compound  space group  theory  result
Ti6CuAl intermetallic  P-6m2  r2SCAN meta-GGA  number of electrons in occupied 3d states per Ti atom 3.0; occupied Ti 3d band center relative to the Fermi level -1.31 eV; number of electrons in occupied 3d states per Cu atom 9.6; occupied Cu 3d band center relative to the Fermi level -3.19 eV; number of electrons in occupied 3p states per Al atom 2.7; occupied Al 3p band center relative to the Fermi level -2.37 eV
La2OTe2  Ibam  r2SCAN+rVV10  number of electrons in occupied 5s states per Te atom 1.7; occupied Te 5s band centre relative to the VBM -10.26 eV; number of electrons in occupied 5p states per Te atom 4.6; occupied Te 5p band centre relative to the VBM -1.77 eV
Ba4Ga4Al intermetallic  P4_2/n  r2SCAN meta-GGA  number of electrons in occupied 5p states per Ba atom 6.0; occupied Ba 5p band center relative to the Fermi level -14.31 eV; number of electrons in occupied 4s states per Ga atom 1.3; occupied Ga 4s band center relative to the Fermi level -5.62 eV; number of electrons in occupied 4p states per Ga atom 2.6; occupied Ga 4p band center relative to the Fermi level -2.01 eV
rubidium silver iridium chloride Rb2AgIrCl6  Fm-3m  r2SCAN+rVV10  number of electrons in occupied 3p states per Cl atom 5.5; occupied Cl 3p band centre relative to the VBM -3.08 eV